Calculated properties

With hybrid DFT (HSE06), we obtain for the C_{Ge}-F_{i} complex in diamond-cubic germanium [Fd-3m] (at the measured lattice, charge +1, Cs symmetry) a shortest F–Ge bond length at the defect (64-site supercell, single k-point) of 1.869 Å and a C–Ge separation averaged over 2 neighbours of the defect's carbon atom (64-site supercell, single-k-point sampling) of 2.048 Å.